DFT results

LuBa2Cu3O6 (P4/mmm, #123), uniaxial [001] strain of +2.4%, laterally clamped / r²SCAN / strain energy Es 2.509 meV atom⁻¹ / axial stress under uniaxial loading (tensile positive) 2.640 GPa